DFT results

crystal; case; theory; ⟨r(Ti–O_oxo)⟩ [Å]; mean Ti–OH bond distance [Å]; mean number of hydrogen bonds accepted from the solute by outer-shell water molecules; average number of H-bonds accepted from outer-shell waters
[TiO(OH)4]²⁻ in aqueous solution; square pyramidal, singlet; B3LYP-D4/C-PCM with 12 explicit outer waters; 1.695; 1.985; 2.5; 9
aqueous [TiO(OH)3]⁻; tetrahedral, singlet; B3LYP-D4/C-PCM with 12 explicit outer waters; 1.717; 1.867; 3; 6.5